Simulation summary

formula	symmetry	case	theory	remark	formation energy with Fermi level at valence band top (charge +3) [eV]	formation energy with Fermi level at valence band top (charge +2) [eV]
Na2Ta4O11	R-3c	Ni on Ta's site, site 18e at 0.36 0 0.25, in the growth that favours it most	r2SCAN with HSE06 band edges	further charges may be stable	0.88	1.11